DFT results

* TlCaGaO4 (space group Cmcm): r2SCAN shifted to the HSE06 gap calculated blueshift of the absorption onset from the bandgap 0.12 eV, direct absorption onset at α = 10 μm⁻¹ 3.34 eV, 589 nm absorption coefficient due to k-conserving transitions 0.00 per μm, ideal solar conversion efficiency of a 0.5 micron thick PV cell without phonon-assisted absorption 14.8 %
* monoclinic Rb3La2PuTe6 (space group C2/m): r2SCAN+rVV10 shifted to the HSE06 gap calculated blueshift of the absorption onset from the bandgap 0.47 eV, direct absorption onset at α = 10 μm⁻¹ 3.48 eV, 589 nm absorption coefficient due to k-conserving transitions 0.00 per μm, ideal solar conversion efficiency of a 0.5 micron thick PV cell without phonon-assisted absorption 9.3 %
* orthorhombic Sr2MnN3 (space group Cmce): r2SCAN shifted to the HSE06 gap calculated blueshift of the absorption onset from the bandgap 0.04 eV, direct absorption onset at α = 10 μm⁻¹ 1.90 eV, 589 nm absorption coefficient due to k-conserving transitions 16 per μm, ideal solar conversion efficiency of a 0.5 micron thick PV cell without phonon-assisted absorption 28.5 %
* PdSiS (space group Pca21): r2SCAN shifted to the HSE06 gap calculated blueshift of the absorption onset from the bandgap 0.43 eV, direct absorption onset at α = 10 μm⁻¹ 1.48 eV, 589 nm absorption coefficient due to k-conserving transitions 24 per μm, ideal solar conversion efficiency of a 0.5 micron thick PV cell without phonon-assisted absorption 18.5 %
* Cu2TeI4 (space group I4/m): r2SCAN+rVV10 shifted to the HSE06 gap calculated blueshift of the absorption onset from the bandgap 0.18 eV, direct absorption onset at α = 10 μm⁻¹ 2.36 eV, 589 nm absorption coefficient due to k-conserving transitions 0.14 per μm, ideal solar conversion efficiency of a 0.5 micron thick PV cell without phonon-assisted absorption 17.7 %
* Cu2ZnSiTe2S2 (space group C2): r2SCAN shifted to the HSE06 gap calculated blueshift of the absorption onset from the bandgap 0.10 eV, direct absorption onset at α = 10 μm⁻¹ 2.66 eV, 589 nm absorption coefficient due to k-conserving transitions 2.6 per μm, ideal solar conversion efficiency of a 0.5 micron thick PV cell without phonon-assisted absorption 23.6 %
* rhombohedral Bi6SiTe10 (space group R-3m): r2SCAN+rVV10 shifted to the HSE06 gap calculated blueshift of the absorption onset from the bandgap 0.13 eV, direct absorption onset at α = 10 μm⁻¹ 1.24 eV, 589 nm absorption coefficient due to k-conserving transitions 98 per μm, ideal solar conversion efficiency of a 0.5 micron thick PV cell without phonon-assisted absorption 26.8 %
* trigonal Sr3Te2S (space group P-3m1): r2SCAN+rVV10 shifted to the HSE06 gap calculated blueshift of the absorption onset from the bandgap 0.73 eV, direct absorption onset at α = 10 μm⁻¹ 3.45 eV, 589 nm absorption coefficient due to k-conserving transitions 0.00 per μm, ideal solar conversion efficiency of a 0.5 micron thick PV cell without phonon-assisted absorption 2.3 %
* triclinic LiAg2MnCl6 (space group P1): r2SCAN+U shifted to the HSE06 gap calculated blueshift of the absorption onset from the bandgap 0.04 eV, direct absorption onset at α = 10 μm⁻¹ 1.03 eV, ideal solar conversion efficiency of a 0.5 micron thick PV cell without phonon-assisted absorption 29.2 %
* rhombohedral CsLaTe2 (space group R-3m): r2SCAN shifted to the HSE06 gap+SOC calculated blueshift of the absorption onset from the bandgap 0.54 eV, direct absorption onset at α = 10 μm⁻¹ 2.76 eV, 589 nm absorption coefficient due to k-conserving transitions 0.00 per μm, ideal solar conversion efficiency of a 0.5 micron thick PV cell without phonon-assisted absorption 9.3 %
* orthorhombic Li5MnCl8 (space group Cmmm): r2SCAN+U shifted to the HSE06 gap calculated blueshift of the absorption onset from the bandgap 0.69 eV, direct absorption onset at α = 10 μm⁻¹ 2.82 eV, 589 nm absorption coefficient due to k-conserving transitions 0.0071 per μm, ideal solar conversion efficiency of a 0.5 micron thick PV cell without phonon-assisted absorption 6.8 %
* tetragonal CoPtSbO6 (space group P4_2nm): r2SCAN+U shifted to the HSE06 gap calculated blueshift of the absorption onset from the bandgap 0.02 eV, direct absorption onset at α = 10 μm⁻¹ 2.26 eV, 589 nm absorption coefficient due to k-conserving transitions 0.00 per μm, ideal solar conversion efficiency of a 0.5 micron thick PV cell without phonon-assisted absorption 17.7 %
* tetragonal CaCuSeF (space group P4/nmm): r2SCAN shifted to the HSE06 gap calculated blueshift of the absorption onset from the bandgap 0.05 eV, direct absorption onset at α = 10 μm⁻¹ 3.55 eV, 589 nm absorption coefficient due to k-conserving transitions 0.00 per μm, ideal solar conversion efficiency of a 0.5 micron thick PV cell without phonon-assisted absorption 10.6 %
* Sr2CaSnTe4 (space group P2/m): r2SCAN+rVV10 shifted to the HSE06 gap calculated blueshift of the absorption onset from the bandgap 0.18 eV, direct absorption onset at α = 10 μm⁻¹ 2.80 eV, 589 nm absorption coefficient due to k-conserving transitions 0.00 per μm, ideal solar conversion efficiency of a 0.5 micron thick PV cell without phonon-assisted absorption 12.8 %
* triclinic MgNiCo5O12 (space group P1): r2SCAN+U+rVV10 shifted to the HSE06 gap calculated blueshift of the absorption onset from the bandgap 0.07 eV, direct absorption onset at α = 10 μm⁻¹ 2.70 eV, 589 nm absorption coefficient due to k-conserving transitions 0.00 per μm, ideal solar conversion efficiency of a 0.5 micron thick PV cell without phonon-assisted absorption 11.3 %
* SrVSiO5 (space group C2/c): r2SCAN+U shifted to the HSE06 gap calculated blueshift of the absorption onset from the bandgap 0.24 eV, direct absorption onset at α = 10 μm⁻¹ 3.86 eV, 589 nm absorption coefficient due to k-conserving transitions 0.00 per μm, ideal solar conversion efficiency of a 0.5 micron thick PV cell without phonon-assisted absorption 9.2 %